When a hafnium–hafnium defect pair (Hf(Al)–Hf(Al)) in θ-Al2O3 (charge +1, spin 1/2, on the Al site with 6 O at a mean 1.93 Å and the Al site with 6 O at a mean 1.93 Å, about Cs symmetry, nucleus: Al with 4 O at 1.74 to 1.78 Å, 3.28 Å from the atom with the most spin, mean of 2 alike) is calculated with DD-PBE0 on HSE06 geometries, the atomic spin population (Voronoi partitioning) is 0.002 electrons.